Simulation summary

crystal	space group	theory	result
Li₂MnHfS₄	P2/m	r2SCAN	distance to the next valence band of its spin 0.56 eV
CaNi₂Zn₂	I4/mmm	r2SCAN	nearest neighbours (Ni–Zn) 2.39 Å; nearest neighbours (Ca–Zn) 3.05 Å
C14H9ClN2O2	P21	r2SCAN+rVV10	field gradient Vzz (Cl) 34.9 ×10²¹ V/m²; field gradient's asymmetry (Cl) 0.13; quadrupole coupling size (Cl) 68.9 MHz; highest NQR line (Cl) 34.5 MHz
KNiVO₄·H₂O	Pmn2₁	HSE06	sizes of the largest moments within atomic spheres (Ni) 1.70 μB
Nb₅GaGe₂	I4/mcm	r2SCAN	field gradient Vzz (Ga) 4.32 ×10²¹ V/m²; field gradient's asymmetry (Ga) 0.00; quadrupole coupling size (Ga) 17.9 MHz; highest NQR line (Ga) 8.93 MHz; field gradient Vzz (Ge) 7.50 ×10²¹ V/m²; field gradient's asymmetry (Ge) 0.33
La₂Ni₂SbAs	P6̄m2	r2SCAN	colour CIELAB (L*) 72; colour CIELAB (a*) 1; colour CIELAB (b*) 9; colour CIELAB (C*) 9
AuSc₆Se₅	C2/m	r2SCAN	colour CIELAB (L*) 71; colour CIELAB (a*) 2; colour CIELAB (b*) 11; colour CIELAB (C*) 12
Rb₃Mg₂Br₂Cl₅	I4/mmm	r2SCAN+rVV10	electrons per atom (filled shells, Rb 4p) 6.0; band centre from the valence band top (filled shells, Rb 4p) -8.64 eV; electrons per atom (filled shells, Br 4p) 5.8; band centre from the valence band top (filled shells, Br 4p) -0.56 eV; electrons per atom (filled shells, Cl 3p) 5.8; band centre from the valence band top (filled shells, Cl 3p) -1.65 eV